Calculated properties

We ran rev-vdW-DF2//r2SCAN+rVV10 on the reaction O-[C3H9Si]* + Hf(MeCp)2Me(OMe) → O-Hf(MeCp)2(OMe)* + [C3H9Si]Me (Hf(MeCp)2Me(OMe) = methoxo(methyl)bis(methylcyclopentadienyl)hafnium) at a full inhibitor layer of (dimethylamino)trimethylsilane (bound by SiMe3(NMe2) + H* → SiC3H9* + C2H7N; 2.5 per nm²), less one molecule per cell, on a-HfO2 (6.7 OH/nm²) (1.19 nm² cell) (remark: not checked against measurements; one patch of a glass that a learned potential made) and found that its reaction energy before product desorption, relative to the separated reactants is -1.44 eV and its reaction energy from the separated reactants to the separated products is -0.90 eV. When a free-standing 0.95 nm diameter [100] nanowire of TiSi2 (Fddd) (with a the shortest axis and c the longest, 24 atoms per repeat, as Ti8Si16) is calculated with r2SCAN meta-GGA, the fraction of bulk bonds broken in the ideal cut (bond cutoff 3.06 Å) is 25 % and the undercoordinated atom fraction (as cut, before relaxation) is 79 %. When SnO2 (space group P42/mnm) with 1.56% of the O atoms replaced by Cl (8.6×10²⁰ cm⁻³) (periodic array of neutral dopants, at the undoped r2SCAN lattice, site symmetry mm2, no spin-orbit coupling) is calculated with TASK on r2SCAN geometries (remark: not checked against measurements; another form is close in energy, and other methods may prefer it), the free electrons per dopant is 1. We ran HSE06 ΔSCF on r2SCAN+rVV10 geometries on a Cl atom (bonded to 2 Zn of the surface) of the adsorbed product of the step MoO2Cl2 → MoO2Cl* + Cl* on bare wurtzite ZnO(10-10) surface (coverage 0.75 per nm²) (remark: not checked against measurements; the product may have lower forms) and found that its ΔEB(Cl 2p3/2) relative to Mo-bonded Cl in MoO2Cl2 gas is -2.80 eV. When dissociation of adsorbed HI into H* and I* on Mo(110) at an I precoverage of 6.2 nm⁻² (1.12 nm² cell) is calculated with RPBE//rev-vdW-DF2 (remark: any barrier to entering the layer is left out), the apparent activation energy relative to the gas-phase reactant is 0.76 eV. We ran PBEsol ΔSCF on HSE06 geometries on an O atom (bonded to 2 Si at 1.61 to 1.62 Å with an angle of 159°; 3.5 Å from the defect's centre; 0.2 Å into the Si from the interface) at a Si dangling bond (backed by three O) (charge 0; spin moment 1 μB; 2.6 Å into the amorphous SiO2 from the interface) in a stack of SiO2 on Si(001) (model 2) (remark: atoms' shifts narrowly missed their lab check; one small model of the interface; includes this model's interface dipole) and found that its O 1s ΔBE (initial-state part, ref. mean BE inside a-SiO2 without the defect) is -0.08 eV and its final-state term in ΔEB(O 1s), taking the interior mean of the defect-free amorphous SiO2 as zero is -1.04 eV. When the aqueous ligand substitution [Ta(H3SiO4)(OH)4(H2O)] + H4SiO4 → [Ta(H3SiO4)2(OH)3(H2O)] + H2O (ligand, in any protonation state: silicate) is calculated with ωB97M-V/SMD//B3LYP-D4 with no outer waters (remark: not checked against measurements, and ωB97M-V/SMD's mean absolute error on binding constants is 8.1 log units), the base-10 logarithm of the equilibrium constant at 25 °C is 2.2 and the standard Gibbs free energy change for the reaction at 25 °C is -12.5 kJ mol⁻¹. We ran r2SCAN+rVV10 on the reaction Si-N + H2O → Si-OH + H-N of one molecule with one Si-N bond in vitreous Hf2Si2O5N2 (at one 1.7 Å bond picked as typical, with the attacked Si bonded to 2 O and 2 N, and the leaving N to 3 Si at angles of 122° and 123° to the bond) (remark: not checked against measurements; a learned potential made the glass; other bonds change too; the search is unsure in glasses with a metal) and found that its ΔE(free molecule + empty glass → pre-reaction complex) is -1.52 eV. We ran detailed balance with unit sticking on RPBE//rev-vdW-DF2 on MoBr4 adsorbed on Mo/Si-terminated tetragonal MoSi2(110) (remark: the same calculation in rev-vdW-DF2 missed its lab check on binding energies) and found that its log10 of the desorption rate constant in s⁻¹ at 200 °C is -16.3, its log10 of the desorption rate constant in s⁻¹ at 300 °C is -10.3 and its log10 of the desorption rate constant in s⁻¹ at 400 °C is -6.0. When wurtzite Ga0.75Sc0.25N with Lu on 4.17% of the cation sites (stress-free, one quasi-random Ga34Sc12Lu2N48 cell) is calculated with HSE06 hybrid DFT (remark: not checked against measurements), the a-axis lattice constant is 3.297 angstrom and the cell length c is 5.210 angstrom. We ran ωB97X-D3(BJ) on gaseous WHF5 (name: pentafluorohydridotungsten) and found that its zero-point vibrational energy (ZPVE) is 0.569 eV, its minimum harmonic frequency ω_min is 6 cm-1 and its highest vibrational frequency in the harmonic approximation is 2139 cm-1. We ran r2SCAN + T-matrix and Boltzmann transport on Mn on Si's site in 4H-SiC (P63mc) (4H polytype, quasi-cubic (k) Si site, charge +1, 2 unpaired electrons, no free-carrier scattering, 1e20 defects/cm³) (remark: this method missed its lab check on dopants that give free carriers; leaves out scattering by the defect's spin or reorientation) and found that its average defect scattering rate of 2 THz phonons from mass contrast alone is 0.070 ns⁻¹, its average defect scattering rate of 3 THz phonons from mass contrast alone is 0.41 ns⁻¹, its average defect scattering rate of 4 THz phonons from mass contrast alone is 1.6 ns⁻¹, its average defect scattering rate of 6 THz phonons from mass contrast alone is 18 ns⁻¹, its average defect scattering rate of 8 THz phonons from mass contrast alone is 100 ns⁻¹ and its average defect scattering rate of 12 THz phonons from mass contrast alone is 42 ns⁻¹.